compound & system & functional & remark & spin-up channel area-specific resistance [fΩ m²] & RA_↓ [fΩ m²] \\
\hline
Ni at the Σ9 symmetric tilt GB in fcc Rh with boundary plane (221) and tilt axis [1-10] & substitutional at Rh site, 1.15 solute atoms/nm² & r²SCAN + Landauer transport & this method missed its lab check on pure metals' clean boundaries; what a magnetic solute adds depends strongly on the functional; the functionals differ on the solute's moment; may not be converged & 0.893 & 0.836 \\
fcc Cu Σ5(001) twist GB with Mn solute & substitutional at Cu site, 3.13 solute atoms/nm² & LDA + Landauer transport & the same calculation in r2SCAN missed its lab check on pure metals' clean boundaries; what a magnetic solute adds depends strongly on the functional; may not be converged & 0.338 & 0.863 \\
Co at the Σ5 (001) twist grain boundary in fcc Ir & substituting for Ir, 2.71 solute atoms per nm² & r²SCAN + Landauer transport & this method missed its lab check on pure metals' clean boundaries; the functionals differ widely on the added resistance; what a magnetic solute adds depends strongly on the functional; the functionals differ on the solute's moment; may not be converged & 1.57 & 1.27 \\
Mn substituting for Ti at the (113) twin boundary in C54 TiSi2 & 2.79 solute atoms per nm², with a the shortest axis and c the longest & r²SCAN + Landauer transport & this method missed its lab check on pure metals' clean boundaries; what a magnetic solute adds depends strongly on the functional; the functionals differ on the solute's moment; may not be converged & 4.13 & 3.57 \\
bcc Mo Σ17(530)/[001] symmetric tilt GB with Mn solute atoms & substitutional at Mo site, 3.46 solute atoms/nm² & LDA + Landauer transport & the same calculation in r2SCAN missed its lab check on pure metals' clean boundaries; what a magnetic solute adds depends strongly on the functional; the functionals differ on the solute's moment; may not be converged; its magnetic state is unsure & 1.47 & 1.47 \\
the (31-44) twin boundary in hcp Ti & - & LDA + Landauer transport & the same calculation in r2SCAN missed its lab check; its magnetic state is unsure & 4.50 & 4.50 \\
cobalt replacing nickel at a Σ5 (210)[001] symmetrical tilt boundary in CsCl-structured NiAl & solute coverage of 2.73 nm⁻² & PBEsol + Landauer transport & the same calculation in r2SCAN missed its lab check on pure metals' clean boundaries; the solute hardly binds there; the solute's site lies off the boundary plane; what a magnetic solute adds depends strongly on the functional; the functionals differ on the solute's moment; may not be converged; its magnetic state is unsure & 1.83 & 1.83 \\
manganese replacing aluminum at a Σ5 (210)[001] symmetrical tilt boundary in CsCl-structured RuAl & solute coverage of 0.84 nm⁻² & LDA + Landauer transport & the same calculation in r2SCAN missed its lab check on pure metals' clean boundaries; what a magnetic solute adds depends strongly on the functional; may not be converged & 3.54 & 3.49 \\
Co on the Sc site at the Σ11 (113)[1-10] symmetric tilt GB in L1_2 Al3Sc & solute coverage of 1.81 nm⁻² & LDA + Landauer transport & the same calculation in r2SCAN missed its lab check on pure metals' clean boundaries; the functionals differ widely on the added resistance; what a magnetic solute adds depends strongly on the functional; the functionals differ on the solute's moment; may not be converged; its magnetic state is unsure & 3.66 & 3.66 \\